O dangling bond (backed by one Si) near the interface of SiO2 on the polar faces of 4H-SiC, 3.3 Å into the amorphous SiO2 from interface 1, the Si face, (0001), of 4H-SiC against SiO2, total charge 0, reaction: O-H → bare O + H on a nearby anion
functional: r2SCAN
remark: one path at one site in one model; the products have a lower arrangement; only H's modes are counted, with one too many at the saddle; not checked against measurements
zero-point energy contribution to the forward reaction barrier for hydrogen (¹H): -0.069 eV
zero-point energy of the transition state minus that of the reactant state, with deuterium: -0.049 eV
zero-point contribution to the barrier of the back reaction with hydrogen: -0.075 eV
ZPVE correction to the reverse reaction barrier with D: -0.053 eV
ΔZPE of reaction for H: 0.006 eV
ZPE correction to ΔE_rxn with D in place of H: 0.004 eV

NO on Se's site in free-standing monolayer 2H-MoSe2
functional: rev-vdW-DF2
remark: the same atoms are lower as another defect; such values missed their lab check
E(0/+) - E_VBM: -0.03 eV
E_CBM - E(0/+): 1.52 eV
(+1/0) charge transition level relative to the vacuum level: -5.56 eV
E(-/0) - E_VBM: 0.76 eV
E_CBM - E(-/0): 0.73 eV
(0/-1) charge transition level relative to the vacuum level: -4.77 eV

amorphous indium gallium oxide with an atomic In:Ga ratio of 1:1, O atom (bonded to 3 In and 1 Ga; 3.58 Å from the defect) at an O vacancy (charge 0; the missing O was bonded to 4 In; nearest metals In at 1.7 Å, In at 2.1 Å, In at 2.5 Å, In at 2.6 Å and Ga at 3.8 Å)
functional: r2SCAN
remark: not checked against measurements; a learned potential made the glass; includes a lasting rearrangement of the glass; with the core hole its sign may differ
initial-state O 1s core-level shift (CLS) from the mean O binding energy in the defect-free film: 0.16 eV
O 1s BE shift (initial state only, same atom, defective minus pristine): 0.05 eV

SiO2 in non-crystalline form, one HF molecule, single-cell bottleneck in a ring containing 8 silicon and 8 oxygen atoms, center-to-nearest-atom distance 2.17 Å in the pristine glass, closest approach 1.58 Å between H and O
functional: r2SCAN+rVV10
remark: a learned potential made the glass
jump distance: 3.6 angstrom
max. net displacement of a matrix atom in the diffusion jump: 0.1 angstrom
ΔE‡ for that one hop from the shallower to the deeper site (coarser settings): 0.25 eV
hopping barrier for that one jump from its deeper minimum, using coarser settings: 0.33 eV

aqueous cleavage of the Zn-O bond of Zn(OH)(H2O)2-OIn(OH)2(H2O) (a cluster model of an oxide of In, Ga, Zn or Sn, such as IGZO or ITO) by oxalic acid, plus 3 explicit H2O, etchant conc. 1 M, route beginning with attachment of the incoming group to the metal
functional: ωB97M-V/C-PCM//B3LYP-D4
remark: this method missed its lab check; includes the metal's uptake of water; the metal may hold too few waters; forms with a further bridge, which can be much lower, were left out
complexation free energy at 25 °C (reactant complex minus separated reactants): -38.6 kJ/mol
activation free energy from the separated reactants to the first transition state (Zn–O bond formation) at 25 °C: -38.4 kJ/mol
Gibbs energy change at 25 °C from the separated reactants to the first intermediate (bond uncleaved, metal bearing a new group other than water): -65.1 kJ/mol
G_rel of intermediate 2 after coordination of a new non-water ligand to the metal and before bond cleavage (25 °C, reference: separated reactants): -103.3 kJ/mol
Gibbs energy ΔG of the post-reactive complex relative to the reactants at infinite separation (25 °C): -55.3 kJ/mol

decomposition of adsorbed Al(CH3)2I to adsorbed Al(CH3)I and adsorbed CH3 on the Mo(110) surface
functional: optB88-vdW//rev-vdW-DF2
remark: the same calculation in rev-vdW-DF2 missed its lab check; no saddle was found on the path; a reactant or product has no intact minimum; further bonds break past the saddle
maximum energy along the proposed reaction path, relative to the gas-phase reactant: -0.88 eV

4H-CSi, complex of a missing C atom and a P atom occupying a C lattice site, polytype 4H, defect charge -1, C position with 4-fold Si coordination at 1.88-1.90 Å
functional: r2SCAN
remark: such values missed their lab check
carbon 1s initial-state core-level shift (CLS) in binding energy with respect to the pristine crystal, for the one atom with the lower value among 2 inequivalent types 3.0 Å from the center of the defect: -0.81 eV
initial-state C 1s core-level binding energy shift relative to the pristine crystal for an atom 3.0 Å from the defect center (higher value of 2 inequivalent site types at that distance): -0.72 eV
carbon 1s initial-state core-level shift (CLS) in binding energy with respect to the pristine crystal, for the one atom with the lower value among 2 inequivalent types 3.1 Å from the center of the defect: -0.62 eV
initial-state C 1s core-level binding energy shift relative to the pristine crystal for an atom 3.1 Å from the defect center (higher value of 2 inequivalent site types at that distance): -0.42 eV
initial-state C 1s core-level binding energy shift relative to the pristine crystal, averaged over 4 atoms at 3.2 Å from the defect center (lower value of 2 inequivalent site types at that distance): -0.21 eV
initial-state C 1s core-level binding energy shift relative to the pristine crystal for an atom 3.2 Å from the defect center (higher value of 2 inequivalent site types at that distance): -0.17 eV

aqueous acid attack by H3O⁺ on cluster-modeled SiO2 (Si(OSiH3)3-OSiH3) with hydrolytic Si-O bond rupture, explicit solvation by 3 further H2O, 1 mol dm⁻³ etchant, by an associative mechanism
functional: LC-ωPBE-D3(BJ)/SMD//B3LYP-D4
remark: this method missed its lab check; the change with temperature is unreliable; the vibrations don't confirm a saddle; probably too high, as the hydronium must stay beside the bond
base-10 logarithm of the per-bond Eyring rate in s⁻¹ at 80 °C and an etchant concentration of 1 mol L⁻¹: -3.5
base-10 logarithm of the per-bond Eyring rate in s⁻¹ at 160 °C and an etchant concentration of 1 mol L⁻¹: -2.5